Crystal	Symmetry	Theory	Remark	Energy relative to the I-4m2 order [meV/atom]
Y2ScInN4 (yttrium scandium indium nitride)	I4/mmm	GGA-PBE	-	-0.469
Ga2AlAs3 (gallium aluminum arsenide)	C222	r2SCAN+D3(BJ)	doubtful: it includes the strain energy of another functional's geometry	0.566